DFT results

- indium-doped silicon (Fd-3m) with a substitutional dopant concentration of 7.7×10²⁰ cm⁻³ (1.56 at.%), non-SOC calculation, ordered array of neutral impurities, host at its undoped r2SCAN lattice constants: HSE06 on r²SCAN geometries (remark: not checked against measurements) folding-corrected band slope dE/dk at the Fermi surface relative to the undoped band's 0.97, spectral weight retained by the unfolded band at EF 71 %, contribution of indium orbitals to the band on the Fermi surface (FS) 10 %, Fermi-surface band character from the original atom on the dopant site, before substitution 1.6 %
- 4H-SiC:As (P63mc, [As] = 1.3×10²¹ cm⁻³, 2.78% of Si sites), periodic supercell, dopant charge state q = 0, k site next to 4 C, undoped r2SCAN cell parameters, site point group 3m, SOC not included: HSE06 on r²SCAN geometries (remark: not checked against measurements; another form is close in energy, and other methods may prefer it) folding-corrected band slope dE/dk at the Fermi surface relative to the undoped band's 0.97, spectral weight retained by the unfolded band at EF 95 %, contribution of arsenic orbitals to the band on the Fermi surface (FS) 6.0 %, Fermi-surface band character from the original atom on the dopant site, before substitution 1.9 %
- InAs:Zn (F-43m, [Zn] = 1.1×10²¹ cm⁻³, 6.25% of the In sublattice), ordered doping with neutral centers, lattice parameters constrained to undoped r2SCAN+rVV10 values, excluding spin-orbit coupling: TASK on r²SCAN geometries (remark: not checked against measurements) folding-corrected band slope dE/dk at the Fermi surface relative to the undoped band's 0.99, spectral weight retained by the unfolded band at EF 95 %, contribution of zinc orbitals to the band on the Fermi surface (FS) 3.2 %, Fermi-surface band character from the original atom on the dopant site, before substitution 1.6 %
- InGaZnO4 (R3m) with Mg on 11.1% of the Zn sites (1.4×10²¹ cm⁻³), crystal with Ga and Zn in separate layers, periodic array of neutral dopants, at the undoped r2SCAN lattice, no spin-orbit coupling: r2SCAN (remark: not checked against measurements) ratio of doped to pristine conduction band velocity where EF would lie with one electron per dopant, corrected for the array's zone folding 0.99, unfolded conduction-band spectral weight at the Fermi level expected for one electron per dopant 100 %, magnesium admixture in the conduction band at the level reached if each dopant gave one electron 0.2 %, host CB weight on the substitution site before doping (at EF for one electron per dopant) 0.8 %
- niobium-doped 2H-WS2 (P63/mmc) at a doping level of 5.7×10²⁰ atoms/cm³ (3.12% W-site substitution), ordered uncharged dopants in a bulk layered crystal, r2SCAN+rVV10-optimized lattice of the undoped material, spin-orbit effects ignored: LAK on r²SCAN+rVV10 geometries (remark: not checked against measurements) folding-corrected band slope dE/dk at the Fermi surface relative to the undoped band's 0.98, spectral weight retained by the unfolded band at EF 86 %, contribution of niobium orbitals to the band on the Fermi surface (FS) 5.7 %, Fermi-surface band character from the original atom on the dopant site, before substitution 2.1 %
- Be-doped InP (F-43m, 6.1×10²⁰ cm⁻³, 3.12% of In sites substituted), ordered doping with neutral centers, lattice parameters constrained to undoped r2SCAN+rVV10 values, excluding spin-orbit coupling: r2SCAN (remark: not checked against measurements) folding-corrected band slope dE/dk at the Fermi surface relative to the undoped band's 0.97, spectral weight retained by the unfolded band at EF 97 %, contribution of beryllium orbitals to the band on the Fermi surface (FS) 0.4 %, Fermi-surface band character from the original atom on the dopant site, before substitution 0.8 %
- Al-doped Si3Ge (P-4m2, 3.12% of Ge sites substituted, 3.8×10²⁰ cm⁻³), periodically doped ordered alloy, neutral impurities, r2SCAN cell parameters from before doping, excluding SOC: r2SCAN (remark: not checked against measurements) folding-corrected band slope dE/dk at the Fermi surface relative to the undoped band's 0.97, spectral weight retained by the unfolded band at EF 92 %, contribution of aluminum orbitals to the band on the Fermi surface (FS) 2.3 %, Fermi-surface band character from the original atom on the dopant site, before substitution 1.1 %
- β-phase Ga2O3 (C2/m) at a doping level of 3.2×10²¹ cm⁻³ (Tl substituting for 8.33% of the Ga atoms), neutral dopants periodically arranged on Cs sites with 6-fold oxygen coordination, undoped lattice constants from r2SCAN, SOC omitted: HSE06 on r²SCAN geometries (remark: not checked against measurements) ratio of doped to pristine conduction band velocity where EF would lie with one electron per dopant, corrected for the array's zone folding 0.83, unfolded conduction-band spectral weight at the Fermi level expected for one electron per dopant 61 %, thallium admixture in the conduction band at the level reached if each dopant gave one electron 33 %, host CB weight on the substitution site before doping (at EF for one electron per dopant) 4.1 %
- H-substituted ZnO (P63mc, O-site dopant fraction 6.25%, dopant concentration 2.6×10²¹ cm⁻³), without spin-orbit coupling, r2SCAN cell size and shape kept as before doping, periodically spaced neutral dopants, local point group 3m: HSE06 on r²SCAN geometries (remark: not checked against measurements; another form is close in energy, and other methods may prefer it; the mass is rough, as the band is strongly mixed) folding-corrected band slope dE/dk at the Fermi surface relative to the undoped band's 0.55
- 4H-SiC (P63mc) with N on 1.56% of the C sites (7.6×10²⁰ cm⁻³), periodic array of neutral dopants, site beside 4 Si (quasi-cubic), at the undoped r2SCAN lattice, site symmetry 3m, no spin-orbit coupling: TASK on r²SCAN geometries (remark: not checked against measurements; another form is close in energy, and other methods may prefer it) folding-corrected band slope dE/dk at the Fermi surface relative to the undoped band's 1.01, spectral weight retained by the unfolded band at EF 96 %, contribution of nitrogen orbitals to the band on the Fermi surface (FS) 3.4 %, Fermi-surface band character from the original atom on the dopant site, before substitution 0.8 %
- B-doped SiGe (F-43m, 3.7×10²⁰ cm⁻³, 1.56% of Si sites substituted), periodically doped ordered alloy, neutral impurities, r2SCAN cell parameters from before doping, excluding SOC: LAK on r²SCAN geometries (remark: not checked against measurements) folding-corrected band slope dE/dk at the Fermi surface relative to the undoped band's 1, spectral weight retained by the unfolded band at EF 99 %, contribution of boron orbitals to the band on the Fermi surface (FS) 1.1 %, Fermi-surface band character from the original atom on the dopant site, before substitution 0.6 %
- heavily bismuth-doped 3C-SiC (F-43m, doping concentration 1.5×10²¹ cm⁻³, 3.12% C-site substitution), non-SOC calculation, ordered array of neutral impurities, host at its undoped r2SCAN lattice constants: TASK on r²SCAN geometries (remark: not checked against measurements; the mass is rough, as the band is strongly mixed) folding-corrected band slope dE/dk at the Fermi surface relative to the undoped band's 1.04
- tantalum-doped SnO2 (space group P42/mnm) with 4.17% of the tin substituted (1.1×10²¹ dopant atoms/cm³), non-SOC calculation, ordered array of neutral impurities, host at its undoped r2SCAN lattice constants: r2SCAN (remark: not checked against measurements) folding-corrected band slope dE/dk at the Fermi surface relative to the undoped band's 0.96, spectral weight retained by the unfolded band at EF 97 %, contribution of tantalum orbitals to the band on the Fermi surface (FS) 0.7 %, Fermi-surface band character from the original atom on the dopant site, before substitution 2.2 %
- phosphorus-doped 2H-MoS2 (P63/mmc) at a doping level of 7.7×10²⁰ atoms/cm³ (2.08% S-site substitution), ordered uncharged dopants in a bulk layered crystal, r2SCAN+rVV10-optimized lattice of the undoped material, spin-orbit effects ignored: LAK on r²SCAN+rVV10 geometries (remark: not checked against measurements) folding-corrected band slope dE/dk at the Fermi surface relative to the undoped band's 0.96, spectral weight retained by the unfolded band at EF 84 %, contribution of phosphorus orbitals to the band on the Fermi surface (FS) 5.9 %, Fermi-surface band character from the original atom on the dopant site, before substitution 0.6 %
- P42/mnm SnO2 containing 5.7×10²⁰ Si atoms/cm³ in place of 2.08% of the Sn atoms, non-SOC calculation, ordered array of neutral impurities, host at its undoped r2SCAN lattice constants: TASK on r²SCAN geometries (remark: not checked against measurements) ratio of doped to pristine conduction band velocity where EF would lie with one electron per dopant, corrected for the array's zone folding 1, unfolded conduction-band spectral weight at the Fermi level expected for one electron per dopant 99 %, silicon admixture in the conduction band at the level reached if each dopant gave one electron 0.4 %, host CB weight on the substitution site before doping (at EF for one electron per dopant) 1.2 %
- antimony-doped silicon (Fd-3m) with a substitutional dopant concentration of 9.2×10²⁰ cm⁻³ (1.85 at.%), non-SOC calculation, ordered array of neutral impurities, host at its undoped r2SCAN lattice constants: LAK on r²SCAN geometries (remark: not checked against measurements) folding-corrected band slope dE/dk at the Fermi surface relative to the undoped band's 1, spectral weight retained by the unfolded band at EF 98 %, contribution of antimony orbitals to the band on the Fermi surface (FS) 5.6 %, Fermi-surface band character from the original atom on the dopant site, before substitution 1.9 %